r2SCAN meta-GGA gives Ga$_{2}$GdIr$_{2}$ (I4/mmm) an atomic volume of 17.9 Å³ per atom.
r2SCAN meta-GGA gives Nb$_{5}$Pb$_{3}$ (Cmmm) an atomic volume of 20.3 Å³ per atom.